PBEsol on HSE06 geometries predicts that the F$_\text{i}$–Nb$_\text{Hf}$ center in monoclinic HfO$_2$ (charge -2, spin 1, about C1 symmetry, nucleus: F with 3 Hf at 2.19 to 2.40 Å and 5 O at 2.28 to 2.51 Å, part of the defect, 3.26 Å from the atom with the most spin) has a net spin on the atom (in its Voronoi cell) of 0.009 electrons.